Simulation summary

Q: What does Boltzmann equation in PET-MAD, on a structure that the potential relaxed and DFT didn't give for trigonal hafnium ditelluride [P-3c1, No. 165] (temperature: 300) (remark: without scattering by electrons; metallic, and in good metals electrons carry most of the heat; the lattice part leaves out scattering by electrons, so may be too high)?
A: The lattice thermal conductivity κb at room temperature from BTE calculations with an ML potential is 4.56 W/(m K) and the c-axis lattice thermal conductivity at room temperature from the Boltzmann transport equation with a machine-learned potential is 0.60 W/(m K).